Task: estimate the BEEF-vdW on rescaled rev-vdW-DF2 geometries result for inward diffusion of H at the TiN(100) surface (the most weakly bound atom of an adsorbed layer of 9.8 H atoms/nm² (7 per cell), with the others left on the surface, from its most stable site up to 2.15 Å deep to that 2.15 to 4.3 Å deep) (remark: not checked against measurements; metastable, as a structure with two adatoms bonded lies lower; not the effective barrier, as the route passes a lower minimum that would trap the atom).
Answer: saddle-point energy relative to the initial site, ZPE not included 1.58 eV

Task: estimate the LC-ωPBE-D3(BJ)/SMD//B3LYP-D4 result for the aqueous Si(OSiH₃)F₂-OSiH₃ + H₃PO₄ + H₃O⁺ reaction (Si–O cleavage, SiO₂ cluster model) (explicit solvation by 3 extra waters, 1 molar etchant in preassociated form, associative channel) (remark: this method missed its lab check; in ωB97M-V/SMD it lies below a neighboring minimum, so is no barrier from that side).
Answer: ΔG‡(TS2, H transfer) measured from the separated reactants at 25 °C 47.1 kJ mol⁻¹

Task: estimate the DFT (r2SCAN) result for antimony incorporated on the gallium sublattice in zinc-blende GaAs (spin magnetic moments of 0 and 1 μB in charge states +2 and +1, respectively) (remark: such energies were too low in their lab check).
Answer: classical (Franck-Condon) emission energy for radiative electron capture at charge +2 0.30 eV, E_opt (vertical), electron photoionization to the conduction band from charge +1 0.63 eV, vertical optical emission energy, defect to valence band, charge +1 before capture 0.33 eV and vertical optical ionization energy, hole to the valence band, initial charge state +2 0.66 eV

Q: What does optB88-vdW//rev-vdW-DF2 give for SiH₃SiH₂SiH₂ adsorbed on Ni-terminated δ-Ni₂Si(100) (axes b < a < c) precovered with 2.9 PF₃ per nm² (periodic surface cell of 1.05 square nanometres) (remark: the same calculation in rev-vdW-DF2 missed its lab check on clean surfaces; the layer rearranges into a higher form than its reference, and a lower one may exist; an adsorbate has partly split)?
A: The E_f (vs. SiH₄(g), H₂(g)) is -2.59 eV and the shift in adsorption energy vs. the clean surface (positive if weaker) is 0.70 eV.

Task: estimate the HSE06-D3(BJ)//r²SCAN+rVV10 result for the etch step (*C)2(*CF)CF + F(g) → (*C)(*CF)CF2 + *C• (F• breaking the C-C back bond) on F-terminated diamond(100)-(2×1) with one F per dimer atom (in-plane supercell area: 1.01 nm2) (remark: not checked against measurements).
Answer: initial-state adsorption energy E_ads (negative values indicate binding) -0.03 eV and ΔE_rxn (separated reactants → product) 1.97 eV

Task: estimate the r²SCAN+rVV10 result for the ligand transfer F* + SiBr4 → Br* + SiFBr3, which hands Br to a top Al atom (originally bonded to 6 F) on α-AlF3(01-12) at its sixfold site (1.92 nm² cell) (remark: this method missed its lab check on barriers; the saddle may be that of another motion).
Answer: ΔE‡ from an intermediate 0.32 eV, ETS − E_separated reactants -0.43 eV and Ea,rev (from the adsorbed products) 0.38 eV

Task: estimate the optB88-vdW//rev-vdW-DF2 result for the reaction AlH(CH3)2* → Al(CH3)2* + H* on Al-terminated γ-TiAl(110) precovered with 7.3 Br per nm² (periodic surface cell of 1.37 square nanometres) (remark: the same calculation in rev-vdW-DF2 missed its lab check on clean surfaces' barriers; the layer has a lower arrangement that the search missed; the barrier may be too high, as the path starts above the reactants' lowest state; the saddle has no imaginary mode on a rigid slab; the surface itself rearranges; may include a further rebuilding of the surface; any barrier to entering the layer is left out).
Answer: transition-state level on the energy profile, with the gas-phase reactant as zero -0.51 eV

Task: estimate the HISS result for a nitrogen dangling bond with two Si neighbours and one Al neighbour plus an added F atom, near the interface of Si₃N₄ grown on the polar faces of Al₀.₂₅Ga₀.₇₅N (within amorphous Si₃N₄, 1.1 Å from interface 1 (Al₀.₂₅Ga₀.₇₅N (0001), metal face, against Si₃N₄)) (remark: one site in one model; the site was built around H, so may be tight; a lower structure may be missing; the passivant doesn't stay bonded at the defect; the defect moves or rebonds away from this site; not checked against measurements).
Answer: binding energy Eb referenced to an isolated F atom, positive for a bound state, with the defect charge unchanged at -1 1.93 eV, energy gain on capture of a neutral F atom from vacuum (Fermi level at the centre of the Al₀.₂₅Ga₀.₇₅N gap, positive if exothermic) 1.93 eV and E_bind(F) (isolated-atom reference, exothermic positive, EF = E_CBM of Al₀.₂₅Ga₀.₇₅N) 4.13 eV

Q: What does HSE06-D3(BJ)//r²SCAN+rVV10 give for the reaction Ga* + F* + SiI4(g) → GaI* + SiFI3(g) at a top Ga atom (originally bonded to 3 N and 3 F) on F-covered GaN(0001) having three F atoms for each four uppermost Ga (in-plane supercell area: 1.40 nm2) (remark: not checked against measurements; the polar slab has an unscreened field)?
A: The ligand uptake energy (negative = exothermic) is -1.60 eV.

Q: What does optB86b-vdW on r²SCAN geometries give for Nb solute in MoN [Pnma, No. 62] (element-rich limits at μi = μi(pure element) or where a vacancy formation energy reaches zero, other compounds neglected) (remark: the same calculation in r2SCAN missed its lab check; the perfect host can distort, which makes this less sure; this route is in doubt)?
A: The activation energy for Mo-vacancy-mediated diffusion at equilibrium under Mo-rich conditions, referenced to the most stable site is 4.02 eV and the equilibrium activation energy for diffusion by the Mo vacancy mechanism, relative to its most stable site (N-rich limit) is 2.95 eV.

Q: What does transition-state theory with Eckart tunneling on PW6B95-D3(BJ)//ωB97X-D3(BJ) give for the gas-phase silylation MoO2(acac)2 + SiHCl3 → MoO2(SiCl3)(acac) + Hacac (Hacac: acetylacetone (enol), acac: acetylacetonate) (remark: not checked against measurements; a far lower saddle may exist; another path may be far faster)?
A: The log₁₀[k∞(100 °C)/(cm³ molec⁻¹ s⁻¹)] is -41.5, the log₁₀[k∞(200 °C)/(cm³ molec⁻¹ s⁻¹)] is -36.2, the log₁₀[k∞(300 °C)/(cm³ molec⁻¹ s⁻¹)] is -32.7 and the log₁₀[k∞(400 °C)/(cm³ molec⁻¹ s⁻¹)] is -30.1.

Task: estimate the DFT (r2SCAN) result for an N vacancy near the interface of pseudomorphic Al₀.₂₅Ga₀.₇₅N on GaN(0001) (1.6 Å into the GaN from interface 1, the Ga face, (0001), of GaN against Al0.25Ga0.75N, total charge +2, reaction: H in the N vacancy → the vacancy + H on a nearby anion) (remark: one path at one site in one model; not checked against measurements).
Answer: Ea,fwd 2.28 eV, reverse barrier 0.88 eV and ΔE_rxn 1.40 eV